DFT results

Fe2CoPt2Ni (space group P4mm) by DFT-PBEsol => C13 174.4 GPa, C33 313.9 GPa, C44 135.4 GPa, highest spin magnetic moment among all atomic sites 2.853 Bohr magnetons, Hill-averaged Poisson ratio 0.294, aggregate compressional wave velocity VP 5.245 km s⁻¹
Ga2BP3 (space group I-4m2) by DFT-PBEsol => C13 70.05 GPa, C33 191.3 GPa, C44 81.81 GPa, Hill-averaged Poisson ratio 0.234, calculated Vickers hardness (empirical relation) 10.30 GPa, aggregate compressional wave velocity VP 7.031 km s⁻¹
Al5P4As (space group I-4m2) by DFT-PBEsol => C13 63.80 GPa, C33 123.3 GPa, C44 57.57 GPa, Hill-averaged Poisson ratio 0.275, calculated Vickers hardness (empirical relation) 6.702 GPa, aggregate compressional wave velocity VP 7.347 km s⁻¹
InGa2Zn (space group R-3m) by DFT-PBEsol => C13 48.05 GPa, C33 95.01 GPa, C44 21.82 GPa, ħω_p (directional average) 10.16 eV, intraband plasma frequency ωp (E ∥ ab) 10.71 eV, ħω_p,c 8.968 eV
L10 TaIr by vdW-DF3-opt1 => C13 216.2 GPa, C33 491.5 GPa, C44 145.3 GPa, Hill-averaged Poisson ratio 0.324, aggregate compressional wave velocity VP 4.780 km s⁻¹, speed of sound (shear waves, polycrystal) 2.439 km s⁻¹
SrGeN2 (space group I-42d) by DFT-PBEsol => C13 83.58 GPa, C33 114.0 GPa, C44 73.88 GPa, Hill-averaged Poisson ratio 0.285, aggregate compressional wave velocity VP 5.942 km s⁻¹, speed of sound (shear waves, polycrystal) 3.258 km s⁻¹
MgCrBr6 (space group R-3) by DFT (r2SCAN) => C13 21.08 GPa, C33 59.18 GPa, C44 14.89 GPa, highest spin magnetic moment among all atomic sites 2.823 Bohr magnetons, Hill-averaged Poisson ratio 0.280, aggregate compressional wave velocity VP 3.462 km s⁻¹
ZnCd4S4Te (space group I-4) by hybrid DFT (HSE06) => C13 48.73 GPa, C33 72.64 GPa, C44 28.25 GPa, Hill-averaged Poisson ratio 0.342, aggregate compressional wave velocity VP 4.105 km s⁻¹, speed of sound (shear waves, polycrystal) 2.011 km s⁻¹
MgCdSi2P4 (space group I-4) by HISS => C13 70.60 GPa, C33 110.8 GPa, C44 61.55 GPa, Hill-averaged Poisson ratio 0.283, aggregate compressional wave velocity VP 6.814 km s⁻¹, speed of sound (shear waves, polycrystal) 3.750 km s⁻¹
KLuIn2Br6 (space group R3) by hybrid DFT (HSE06) => C13 8.67 GPa, C33 11.51 GPa, C44 5.12 GPa, Hill-averaged Poisson ratio 0.372, aggregate compressional wave velocity VP 2.012 km s⁻¹, speed of sound (shear waves, polycrystal) 0.908 km s⁻¹
La2IrTe (space group R-3m) by hybrid DFT (HSE06) => C13 48.52 GPa, C33 107.1 GPa, C44 33.49 GPa, Hill-averaged Poisson ratio 0.302, aggregate compressional wave velocity VP 3.615 km s⁻¹, speed of sound (shear waves, polycrystal) 1.926 km s⁻¹
BaCu2Sn (space group R-3m) by DFT-PBEsol => C13 20.51 GPa, C33 73.60 GPa, C44 14.77 GPa, ħω_p (directional average) 4.291 eV, intraband plasma frequency ωp (E ∥ ab) 4.894 eV, ⟨ρλ⟩ (orientational average) 19.11 10⁻¹⁶ Ω m²